Computed values

At the HSE06 level, Hf5SnSe12 (F222) (remark: doubtful: it includes the strain energy of another functional's geometry) shows a ΔE_mix vs. Fdd2 SnSe2 and Fdd2 HfSe2 of 41.49 meV per atom.
According to PBEsol, In1 P1 Y2 (R-3m) has an elastic stiffness constant C33 of 97.26 GPa, an elastic stiffness constant C44 of 43.54 GPa, a direction-averaged Drude plasma frequency of 3.700 eV, an in-plane Drude plasma frequency of 4.039 eV, a free-carrier plasma energy in the c direction of 2.905 eV and a direction-averaged ρλ of 19.05 10⁻¹⁶ Ω m².
According to HSE06, ordered Cs0.5K0.5CdAs0.25P0.75 (Cm) has a theoretical electronic band gap of 0.86 eV.
According to SOGGA, K2RbPS4 (I-42m) (remark: without LO-TO splitting) has a highest optical phonon frequency at Γ of 533 cm-1.
According to rVV10, Be3 Mg2 S2 Se3 (R3m) has an electron effective mass of 0.39 m_0.
At the HSE06 level, Cl1 Cs1 H1 O1 Rb1 (P1) ((001) biaxial strain, ε = +1.5%) shows a lowest zone-center optical phonon frequency (negative if imaginary) of 33.71 cm-1.
According to LDA, ordered Sc2P0.5As0.5Bi (P2/m) has a mean atomic volume of 21.6 Å³/atom.
According to GW (G0W0@HSE06), 3R-MoTe2 (R3m) has a theoretical electronic band gap of 1.18 eV. In the lab, MoTe2 (2H, P63/mmc) shows a band gap of 1.0 eV (bulk, indirect).
At the r2SCAN level, sodium niobate (P4mm) shows a lowest zone-center optical phonon frequency (negative if imaginary) of 34.98 cm-1.
According to r2SCANh, Mg1 Na1 P1 (P4/nmm) has a theoretical electronic band gap of 2.80 eV.
According to rMS-RPBEl, Sc2Cu2GeSn (P3m1) has a formation enthalpy of -0.62 eV per atom.
According to G0W0+BSE, H1 N1 Sr1 (Pnma) has a refractive index at 589 nm including excitonic effects of 2.280.
According to r2SCAN, Nb4Ta3TiSi4 (C2/m) has a DOS near E_F (about ±0.4 eV) of 0.518 states/eV per atom and a highest phonon frequency at q = 0 for the cell used in the calculation of 400.9 cm-1.
According to HSE06, F6 Li1 Ti1 Tl1 (P312) has a theoretical electronic band gap of 5.29 eV.
According to r2SCAN+D3(BJ), Bi1 N1 O1 Sr4 (I4mm) has a harmonic average of the effective mass of holes over crystal directions of 0.375 m_0.
At the PBEsol+SOC level, Se4 Sn3 Sr1 (Cmmm) (remark: doubtful: it includes the strain energy of another functional's geometry) shows a formation enthalpy of -0.82 eV per atom.
According to HISS, hafnium disulfide (Pnma) has a mean atomic volume of 17.7 Å³/atom.
According to HSE06, Cu2 Hf1 P2 (P-3m1) (P = 8 GPa) (remark: without LO-TO splitting) has a highest optical phonon frequency at Γ of 380 cm-1.
According to SevenNet-l3i5 (machine-learned potential), ordered Cs0.5Na0.5ZnSb (P-3m1) has a G_H of 12.48 GPa, a VRH Young's modulus of 31.81 GPa, an elastic stiffness constant C11 of 65.02 GPa, an elastic stiffness constant C12 of 27.99 GPa, an elastic stiffness constant C13 of 11.32 GPa and an elastic stiffness constant C33 of 21.00 GPa.
At the r2SCAN+rVV10 level, Pt2 S2 Se4 Ta1 (P3m1) shows a DOS near E_F (about ±0.2 eV) of 0.259 states/eV per atom.
At the SevenNet-l3i5 (machine-learned potential) level, ordered YSc0.5In0.5N2 (Cmmm) (-3% [010] uniaxial strain, lateral dimensions fixed) shows a lowest zone-center optical phonon frequency (negative if imaginary) of 105.6 cm-1.
According to TPSS, C4 Hf2 Ta1 V1 (Cmmm) (remark: doubtful: it includes the strain energy of another functional's geometry) has a formation enthalpy of -0.80 eV per atom.
According to HSE06, BaCdBiH (P3m1) (on the lattice of BaMgBiH) has a theoretical E_g^dir of 0.951 eV.
According to PBEsol, Fe1 Ni5 (Cmmm) (lattice fixed to that of PdNi5) (remark: without LO-TO splitting) has a highest optical phonon frequency at Γ of 255 cm-1.
At the PBEsol level, Co2 Ru1 W1 (I-4m2) (remark: without LO-TO splitting) shows a highest optical phonon frequency at Γ of 226 cm-1.
At the r2SCAN-L level, half-Heusler MgPdSb (F-43m) shows a theoretical electronic band gap of 0.00 eV.
At the HSE06 level, Cd2 O4 Pt1 (Pbam) (remark: without LO-TO splitting) shows a highest optical phonon frequency at Γ of 624 cm-1.
At the HSE06 level, ordered Mg0.4Cd0.2Zn0.4Se (R3m) ((0001) biaxial strain, ε = +1%) shows a theoretical electronic band gap of 2.19 eV.
According to r2SCAN, Co5 Fe4 (I4/mmm) (lattice fixed to that of Fe4Pd5) has a lowest zone-center optical phonon frequency (negative if imaginary) of -50.09 cm-1.
At the PBEsol level, Ag2 Sb1 (Fm-3m) (remark: without LO-TO splitting) shows a highest optical phonon frequency at Γ of 143 cm-1.
According to HISS, Ru2 Sc3 Si1 (P4/mmm) has a DOS near E_F (about ±0.2 eV) of 0.298 states/eV per atom.
At the PBEsol level, O8 Pb1 Sr6 (Fm-3m) (remark: doubtful) shows a harmonic average of the effective mass of holes over crystal directions of 4.675 m_0.